PbCdSSe [P6_3mc, #186], uniaxial [0001] strain of -2.25% | DFT (LDA) | calculated band-gap energy 0.91 eV
LuNbO4 [Cmmm, #65], at 1.5 GPa | WC | calculated band-gap energy 2.29 eV
ScTaPd2Si2 [R3m] | GW (G0W0@PBEsol) | calculated band-gap energy 0.86 eV
PtNi2 [I4/mmm, #139] | DFT (PBE) | calculated band-gap energy 0.00 eV
MgBe3O4 [P3m1, #156] | GW (G0W0@PBE) | calculated band-gap energy 7.24 eV
GeSi3O8 [P-4, #81] | DFT (LDA) | calculated band-gap energy 5.36 eV
MoZrN2 [P-6m2, #187] | LAK | calculated band-gap energy 0.00 eV
ZrSiC2 [P6_3mc, #186] | DFT (r2SCAN) | calculated band-gap energy 1.00 eV
SnGe3O8 [C2/m, #12] | HSEsol | calculated band-gap energy 2.62 eV
TiSi5N8 [I-4, #82] | DFT (PBEsol) | calculated band-gap energy 2.73 eV
AlSb, uniaxial [111] strain of -0.5% | DFT (PBEsol) (remark: doubtful: the k-points may have missed a band edge, or a crossing of bands) | calculated band-gap energy 1.09 eV; vs experiment: unstrained AlSb (sphalerite, F-43m): band gap 1.58 eV (300 K, indirect)
C [Fd-3m], at 2 GPa | GW (G0W0@PBE) | calculated band-gap energy 5.49 eV; vs experiment: C (diamond, Fd-3m) at ambient pressure: band gap 5.4 eV (300 K)